Fe6AlSnC2 in Fm-3m by r²SCAN → magnetic moment per atom 1.14 μB/atom
WCrNi6 in Pmm2, +1% uniaxial strain along [010] by vdW-DF2 → magnetic moment per atom 0.00 μB/atom